Calculated properties

Within PBE+SOC, Re₃N (P6̄m2, #187) (+3% isotropic strain within the (112̄0) plane) is found to have a N(E) within ~0.2 eV of EF of 0.491 states/eV per atom and a mean magnitude of the group velocity on the Fermi surface of 5.306 10⁵ m/s.
MnFeAs (P6̄2m, #189) (-3% isotropic strain within the (101̄0) plane) was studied in DFT (PBE) (remark: doubtful), where its N(E) within ~0.2 eV of EF equals 0.427 states/eV per atom and its near-EF spin polarization equals -39.42 %.
Within r²SCAN+D3(BJ), Bi2Te3-type indium(III) telluride (R3̄m, #166) is found to have a N(E) within ~0.2 eV of EF of 0.226 states/eV per atom.
CuTiSn (P6₃mc, #186) was studied in DFT (PBEsol) (remark: doubtful), where its N(E) within ~0.2 eV of EF equals 0.554 states/eV per atom.